First-principles data

| compound | space group | case | method | remark | electron work function [eV] |
|---|---|---|---|---|---|
| LaAlGe2 | - | (001) film, about 7 Å thick (on the ordered crystal's own axes), with Cu for the outermost Al | vdW-DF-C09 | doubtful | 3.9 |
| Ti<sub>4</sub>Co | I4/m | (100) facet, slab thickness = 3.5 Å | BEEF-vdW | - | 3.8 |